Computed values

We ran r2SCAN on NiSi on Si(001), with segregated Hf and found that its interfacial energy γ is 1.13 J/m².
When monoclinic Nb2O5(100) with an orthorhombic YAlO3(001) overlayer is calculated with r2SCAN+rVV10, the ideal work of separation is 1.46 J/m², the d_min (film–substrate) is 1.88 Å and the interfacial dipole is -1.26 eV.
When trigonal Ge2Sb2Te5(0001) covered by 413 MAX phase AlTi4N3(0001) is calculated with r2SCAN+rVV10 with HSE06 band edges (remark: this method failed a lab check: a barrier's change between two metals on one substrate), the Schottky barrier to the conduction band is -0.15 eV and the Schottky barrier to the valence band is 0.48 eV.
We ran r2SCAN+rVV10 on perovskite NdScO3(001) with a hexagonal Hf(10-11) overlayer (remark: this method failed a lab check: work of separation) and found that its ideal work of separation is 2.46 J/m².
When orthorhombic KAs(001) with a cubic C(111) overlayer is calculated with r2SCAN+rVV10, the d_min (film–substrate) is 2.01 Å.
We ran r2SCAN+rVV10 on tetragonal Sn(101) with a MAX-phase Ti2AlN(10-10) overlayer and found that its ideal work of separation is 1.72 J/m², its d_min (film–substrate) is 2.71 Å and its ΔΦ (film relative to the substrate) is -0.05 eV.
When the GaN/a-Zn0.6Si0.4O1.4 interface is calculated with dielectric-dependent PBE0 (remark: a learned potential made the glass), the computed Eg,ins is 5.890 eV.
When P63/m Si3N4(0001) on Im-3m Mo(111) is calculated with r2SCAN+rVV10 (remark: an idealized interface; this method failed its lab check), the inverse areal capacitance of the interface with ions free to relax is -0.6 m²/F and the excess equivalent oxide thickness Δteq with ions relaxed in the field is -0.2 Å.